formula	space group	system	method	remark	result
Ag₅Cu	P-3m1, trigonal	-	EAM (force field)	-	lowest zone-center optical phonon frequency (negative if imaginary) 37.24 cm^-1
TiPtCu₄	F-43m, cubic	-	HSE06	-	lowest zone-center optical phonon frequency (negative if imaginary) 65.51 cm^-1
MgCdHg₂Se₄	I-42m, tetragonal	-	SOGGA11	-	cell volume per atom 31.2 Å³/atom
NbAg₄	I4/m, tetragonal	lattice fixed to that of NbPd₄	MACE-MPA-0 (machine-learned potential)	without LO-TO splitting	highest optical phonon frequency at Γ 229 cm^-1
Ga₄TeS₃H₄	P1, triclinic	-	r2SCAN+D3(BJ)	-	E_f -0.45 eV atom⁻¹
Zr₄GeC₂P	P-6m2, hexagonal	-	rev-vdW-DF2	-	theoretical energy gap 0.00 eV
sudovikovite (platinum diselenide)	-	+1.5% shear deformation between [11-20] and [0001]	HSE06+D3(BJ)	doubtful: it relaxed to a cell whose proportions differ from the given one's by over 8%; without LO-TO splitting	highest optical phonon frequency at Γ 241 cm^-1
Zn₃Se₂Te	C222, orthorhombic	-	M11-L	-	effective mass of electrons 0.13 m₀
Bi₃SbS₃Te₃	Pm, monoclinic	ε_[010] = -1.6%, uniaxial	HSE06+D3(BJ)	-	theoretical minimum vertical band gap 0.865 eV
Zr₂ZnN	R-3m, rhombohedral	-	HSE06	-	E_f -1.05 eV atom⁻¹
AuInAg₂	P4mm, tetragonal	-	HISS+SOC	-	cell volume per atom 18.7 Å³/atom
Zn₂SeS	P-4m2, tetragonal	-	r²SCAN	doubtful: two programs disagree under PBEsol	κl,avg (300 K) 18.15 W m-1 K-1; 300 K lattice thermal conductivity (LTC) transverse to the c axis 18.91 W m-1 K-1; c-axis lattice thermal conductivity at 300 K 16.65 W m-1 K-1; isotropic average of the lattice thermal conductivity tensor at 300 K in the absence of isotopic disorder 19.14 W m-1 K-1